Simulation summary

compound, space group, system, functional, remark, result
ZrNi2Hg3, "P6/mmm, #191", -, PET-OMat-S (machine-learned potential), without LO-TO splitting, top optical phonon 254 cm-1
Ga3BNSb3, "Amm2, #38", -, vdW-DF2, -, bulk modulus 47 GPa
Pd5CdAs, "P4/mmm, #123", cell parameters taken from Pd5InAs, PBEsol, -, density of states within about 0.2 eV of the Fermi level 0.351 states/eV per atom
ZnPbF6, "R-3, #148", uniaxial [1-100] strain of +3%, MACE-MPA-0 (machine-learned potential), -, lowest optical phonon at the zone centre (negative if imaginary) 92.72 cm⁻¹
PdNiSn4, "P4/mmm, #123", -, PET-OMat-S (machine-learned potential), -, elastic constant C44 7.75 GPa; Poisson's ratio (Hill average) 0.436; longitudinal speed of sound in a polycrystal 3.309 km/s; transverse speed of sound in a polycrystal 1.111 km/s; elastic Debye temperature 133.8 K
HfIrCu, Cmcm, +0.8% biaxial strain in the (010) plane, r2SCAN, without LO-TO splitting, top optical phonon 223 cm-1
Pd2Si3, P63/mmc, +2.4% uniaxial strain along [0001], LDA, -, "density of states within about 0.2 eV of the Fermi level 0.288 states/eV per atom; energy relative to the unstrained cell 5.678 meV/atom; uniaxial stress, positive in tension 4.709 GPa"
TiCuAl4, "P3m1, #156", -, PBEsol, -, "elastic constant C33 148.8 GPa; elastic constant C44 43.76 GPa; Drude plasma energy (mean over directions) 5.175 eV; Drude plasma energy (in the basal plane) 5.575 eV; Drude plasma energy (along c) 4.266 eV; resistivity times mean free path, ρλ (mean over directions) 9.909 10⁻¹⁶ Ω m²"